Calculated properties

formula & symmetry & case & functional & result & measured \\
\hline
AgGaTe2 & I-42d & - & GGA-PBEsol & ρ 6.02 g/cm3; energy relative to the most stable decomposition products -28 meV/atom & density = 6.05 g/cm³ (chalcopyrite, X-ray) \\
KGe2N3 & Cmc2_1 & (1 1 0) face & r2SCAN+rVV10 & surface energy σ 1.09 J/m² & - \\
Cu2InAlS4 & I-4 & - & r²SCAN & bulk modulus K 80 GPa & - \\
Y5V2O12 & P-1 & - & the filling of voids (a learned potential's choice of filling) & lithium uptake in atoms per formula unit 1 & - \\
As4Se4 & P2_1/c & - & r²SCAN & net spin moment 0.00 Bohr magnetons per atom & - \\
Ce3Ta2N6 & I4/mmm & - & r²SCAN & critical shear strain γc at peak stress 20 %; ideal shear strength on the (001) plane along the a axis 10.61 GPa & - \\
Ca6N3H2Br & P-3m1 & - & r²SCAN & E_f -1.17 eV atom⁻¹ & - \\
Ge2Te3 & P-31m & - & r²SCAN & ρ 4.79 g/cm3; energy relative to the most stable decomposition products 9 meV/atom; atomization energy per atom 2.96 eV atom⁻¹ & - \\